Calculated properties

With r²SCAN+SOC, we obtain for Ga5AsSb4 [R3m] a formation energy of -0.26 eV/atom.